crystal  symmetry  case  functional  remark  result
AgZnGaS₃  Cm  -  PET-OMAD-S (machine-learned potential)  -  incompressibility 70 GPa
HgZnSeTe  Pmn21  +0.5% uniaxial strain along [100]  HSE  -  computed electronic band gap 0.53 eV
YCoAlGa  Cmc2₁  -  HSE  -  enthalpy of formation -0.43 eV per atom
Ta₂Nb₂CN₃  Cm  uniaxial strain ε = -3% along [100]  SevenNet-l3i5 (machine-learned potential)  -  V/N 10.8 Å^3/atom
Cd₄S₃Se  Pm  applied [100]–[001] shear of +3%  HSE  -  computed lowest direct band-gap energy E_dir 1.911 eV; harmonic mean of the directional hole effective masses 0.433 m_e; strain energy per atom 1.156 meV/atom; σ_shear 0.465 GPa
WNi₃  Pmmn  -  EAM (force field)  doubtful: it relaxed to a cell whose proportions differ from the given one's by over 8%  Voigt–Reuss–Hill shear modulus 63.98 GPa; Young's modulus (Voigt–Reuss–Hill average) 172.4 GPa; Voigt-Reuss-Hill Poisson ratio ν_VRH 0.347; polycrystalline longitudinal elastic wave velocity vl 4.673 km/s; S-wave velocity of the polycrystalline material 2.259 km/s; Debye temperature from elastic wave velocities 330.9 K
Cr₂C (dichromium carbide)  I4/mcm  -  r²SCAN  -  V/N 8.9 Å^3/atom
BaTaSbO₆  P312  -  GGA-PBEsol  -  enthalpy of formation -2.47 eV per atom
CoNi₂Al₃  P3̄m1  -  PET-OMat-S (machine-learned potential)  -  V/N 11.9 Å^3/atom
MnCr3Te4  P-42m  -  PET-OMat-S (machine-learned potential)  -  minimum optical phonon frequency ω_min at the Γ point (imaginary modes negative) 31.02 cm-1
Al4N2AsSb  P3m1  at 10 GPa  LDA  -  density of states within about 0.2 eV of the Fermi energy 0.255 states/eV per atom
W₃MoO₁₂  I4mm  P = 12 GPa  GGA-PBEsol  -  computed lowest direct band-gap energy E_dir 0.379 eV
In₄AlP₃As₂  Imm2  -  PET-OMAD-S (machine-learned potential)  -  V/N 25.3 Å^3/atom
MgPb₃S₄  C2/m  +1% isotropic strain within the (001) plane  r²SCAN  -  electron effective mass 0.27 m_e
HfTi₂SnS₈  P3m1  P = 3 GPa  HSE06+D3  -  V/N 19.7 Å^3/atom
CaAgBi  P6₃mc  P = 4 GPa  r2SCANh  doubtful  computed electronic band gap 0.49 eV